Calculated properties

* the aqueous oxidation of the Si-H bond of SiH(SiH3)2-H (a cluster model of silicon) by H2O2 with HF, 3 further explicit waters, etchant at 1 mol/L, its parts already together, one-step oxidation: ωB97M-V/SMD//B3LYP-D4 (remark: this method missed its lab check) electronic energy of the transition state relative to the separated reactants (Si-O forms, H-O forms, Si-H breaks, O-O breaks and 4 H transfers) 98.7 kJ/mol
* the aqueous cleavage of the In-N bond of In(OH)2(H2O)-NHIn(OH)2(H2O) (a cluster model of InN) by OH⁻, 3 further explicit waters, etchant at 1 mol/L, hydrolysis: ωB97M-V/SMD//B3LYP-D4 (remark: this method missed its lab check; includes the metal's uptake of water; the metal may hold too few waters; forms with a further bridge, which can be much lower, were left out) electronic energy of the transition state relative to the separated reactants (In-N breaks and H transfer) -75.7 kJ/mol
* oxidation by aqueous HO2⁻ of the Si–H bond in silicon modeled as a Si(SiH3)3–H cluster, one-step oxidation, [etchant] = 1 M, 6 extra explicit H2O: ωB97M-V/SMD//B3LYP-D4 (remark: this method missed its lab check; probably too high, as this functional overestimates saddles with a long O-O bond) electronic energy of the transition state relative to the separated reactants (Si-O forms, H-O forms, Si-H breaks and O-O breaks) 45.8 kJ/mol